Simulation summary

When the (010) surface of KAuCdS2 in P2/c (10.7 Å film) is calculated with HISS (remark: doubtful: it includes the strain energy of another functional's geometry), the specific surface energy is 0.48 J/m^2.

When intermetallic YNi2Zn(001) in Pmma (19.6 Å thick layer) is calculated with r2SCAN+rVV10, the specific surface energy is 1.18 J/m^2.

When the (100) surface of yttrium tantalum iridium antimonide (YTaIr2Sb2) in Pmn21 (11.2 Å thick layer) is calculated with r2SCAN, the specific surface energy is 1.62 J/m^2.

When the (010) surface of Ag2PdO2 in Immm (9.0 Å film) is calculated with LAK (remark: doubtful: it includes the strain energy of another functional's geometry), the specific surface energy is 0.77 J/m^2.